[SevenNet-l3i5 (machine-learned potential)] cubic ScN, under biaxial strain of +1% in the (001) plane: lowest zone-centre optic mode frequency (negative when imaginary) = 286.3 cm⁻¹
[GGA-PBEsol] NiAs-type AlP, under biaxial strain of +0.5% in the (0001) plane: lowest zone-centre optic mode frequency (negative when imaginary) = 184.3 cm⁻¹
[GGA-PBEsol] Pb2HfTiO6 (Imm2): lowest zone-centre optic mode frequency (negative when imaginary) = -59.95 cm⁻¹, mean high-frequency relative permittivity = 6.876, directionally averaged long-wavelength refractive index = 2.622
[RPBE] ScYN2 (P4/mmm): lowest zone-centre optic mode frequency (negative when imaginary) = -163.7 cm⁻¹
[PET-OMat-S+D3(BJ) (machine-learned potential)] Ba2SnTiO6 (Fm-3m): lowest zone-centre optic mode frequency (negative when imaginary) = 122.0 cm⁻¹
[PET-OMat-S (machine-learned potential)] PbZrO2Se (P4/mmm), P = 7.5 GPa: lowest zone-centre optic mode frequency (negative when imaginary) = -201.9 cm⁻¹
[DFT-LDA] 1T-HfSe2 (P-3m1): lowest zone-centre optic mode frequency (negative when imaginary) = 101.2 cm⁻¹
[GGA-PBEsol] HfVN2 (P-6m2), under biaxial strain of -1.2% in the (0001) plane: lowest zone-centre optic mode frequency (negative when imaginary) = 163.3 cm⁻¹
[GGA-PBE] Cs2AgInCl6 double perovskite (Fm-3m), P = 1.5 GPa: lowest zone-centre optic mode frequency (negative when imaginary) = 31.78 cm⁻¹, extraordinary minus ordinary refractive index = 0.000
[GGA-PBEsol] YSc4N5 (I4/m), under biaxial strain of -1% in the (110) plane: lowest zone-centre optic mode frequency (negative when imaginary) = 188.0 cm⁻¹
[GFN1-xTB (tight binding)] In2AlP2As (P3m1): lowest zone-centre optic mode frequency (negative when imaginary) = 24.32 cm⁻¹
[MACE-MPA-0 (machine-learned potential)] Pd3Cu3Sn2 (Pmm2): lowest zone-centre optic mode frequency (negative when imaginary) = 72.53 cm⁻¹
[PET-MAD-S 1.6 (machine-learned potential)] HfTa2Nb3C6 (Cm): lowest zone-centre optic mode frequency (negative when imaginary) = 90.84 cm⁻¹
[WC] VZn3 (Pm-3m): lowest zone-centre optic mode frequency (negative when imaginary) = 181.4 cm⁻¹
[PET-OMAD-S+D3(BJ) (machine-learned potential)] Bi2S3 (R-3m): lowest zone-centre optic mode frequency (negative when imaginary) = 45.64 cm⁻¹
[SevenNet-l3i5 (machine-learned potential)] CdZnSc4O8 (F-43m): lowest zone-centre optic mode frequency (negative when imaginary) = 116.6 cm⁻¹